[ωB97M-V//ωB97X-D3(BJ)] gaseous Fe(acac)3⁻, anion of: tris(acetylacetonato)iron: ground-state spin multiplicity = 5
[ωB97M-V//ωB97X-D3(BJ)] gaseous WBr2I3: ground-state spin multiplicity = 2
[ωB97M-V//ωB97X-D3(BJ)] gaseous Rh(CH3N(CH3)NH)F5 (remark: a species has a lower, rearranged form): ground-state spin multiplicity = 2
[ωB97M-V//ωB97X-D3(BJ)] gaseous Mo(CH3O)3Cl2: ground-state spin multiplicity = 2
[ωB97M-V//ωB97X-D3(BJ)] gaseous Ni(allyl)(hfac)⁺, rearranged, cation of: (allyl)(hexafluoroacetylacetonato)nickel: ground-state spin multiplicity = 2